First-principles data

Q: What does rev-vdW-DF2 give for an adlayer of acac on Al-terminated NiAl(100) (1.49 nm² cell, acac: acetylacetonate) (remark: not checked against measurements; a forced packing, past saturation)?
A: The average formation energy per adsorbate at a coverage of 4.0 nm⁻², relative to gas-phase CH4, H2O and H2 is 2.79 eV.

Task: estimate the optB88-vdW//rev-vdW-DF2 result for an adlayer of hfac on Al/Cu-terminated η2-CuAl(001) (axes b < c < a) (1.48 nm² cell, hfac: hexafluoroacetylacetonate) (remark: not checked against measurements; at best metastable in rev-vdW-DF2).
Answer: adsorbate formation energy, averaged over the adlayer at 0.7/nm², with respect to H2O(g), CH4(g), HF(g) and H2(g) 6.11 eV and adsorbate formation energy, averaged over the adlayer at 2.0/nm², with respect to H2O(g), CH4(g), HF(g) and H2(g) 6.38 eV